Computed values

CsCeZnS3 (space group Cmcm)
functional: HSE06
calculated direct band gap: 3.28 eV

C<sub>18</sub>H<sub>14</sub>F<sub>4</sub>I<sub>2</sub>N<sub>2</sub>S<sub>2</sub> (space group P-1)
functional: HSE06
calculated direct band gap: 4.46 eV
calculated E<sub>gap</sub> with SO coupling: 4.43 eV
calculated E<sub>g</sub>^dir (with SOC): 4.47 eV

YSc<sub>3</sub>C<sub>2</sub>Se<sub>2</sub> (space group P3m1)
functional: r²SCAN
ħω_p: 0.66 eV
Fermi-surface rms average of v<sub>F</sub>: 2.88 ×10⁵ m/s
electrical resistivity times electron MFP: 342 ×10⁻¹⁶ Ω m²
minimum plasma frequency: 0.54 eV
maximum Drude plasma frequency: 0.72 eV
ρ<sub>0λ</sub> along the best axis: 299 ×10⁻¹⁶ Ω m²

Cs<sub>5</sub>NbS<sub>4</sub>F<sub>2</sub> (space group Amm2)
functional: r²SCAN+rVV10
Cs 5p orbital occupancy per atom: 6.0
occupied Cs 5p band center relative to the valence band maximum: -7.38 eV
Nb 4d orbital occupancy per atom: 3.8
occupied Nb 4d band center relative to the valence band maximum: -2.01 eV
S 3p orbital occupancy per atom: 4.9
occupied S 3p band center relative to the valence band maximum: -1.08 eV

CaCuO<sub>2</sub> (space group Pnma)
functional: r²SCAN+U
hull distance: 30 meV/atom
mass per unit volume: 4.91 g/cc

Sc<sub>5</sub>RhAl<sub>4</sub> (space group P4/mmm)
functional: r²SCAN
closest Sc–Rh contact distance: 2.80 angstrom
closest Sc–Al contact distance: 2.91 angstrom

LaAg3In2 (space group C2/m)
functional: r²SCAN
imaginary part of the interband dielectric function at 0.5 eV: 68
imaginary part of the interband dielectric function at 0.75 eV: 55
imaginary part of the interband dielectric function at 1 eV: 45
imaginary part of the interband dielectric function at 1.25 eV: 35
imaginary part of the interband dielectric function at 1.5 eV: 32
imaginary part of the interband dielectric function at 2 eV: 21

Y<sub>2</sub>CoS (space group Cmcm)
functional: r²SCAN
stiffness coefficient c<sub>44</sub>: 46.0 GPa
stiffness coefficient c<sub>55</sub>: 74.5 GPa
stiffness coefficient c<sub>66</sub>: 42.3 GPa